Computed values

When interstitial Be in V2AlC (P63/mmc) is calculated with r²SCAN, the Be magnetic moment is 0 μ_B, the relaxation volume is 6.4 Å^3, the shortest Be-Al interatomic distance is 2.10 angstrom and the shortest Be-V interatomic distance is 2.65 angstrom.